Simulation summary

compound  space group  theory  result
RaThBi2  R-3m  r2SCAN+rVV10  DOS effective mass m_d* of the conduction band 0.76 m0; N_c at room temperature 1.7e+19 cm^-3; gap to the next-higher conduction band 1.42 eV; hole mass 0.41 m0; hole DOS effective mass 0.71 m0; effective valence band density of states (300 K) 1.5e+19 cm^-3
RuInRa2O6  Fm-3m, #225  r2SCAN meta-GGA  heat of formation -2.1 eV atom⁻¹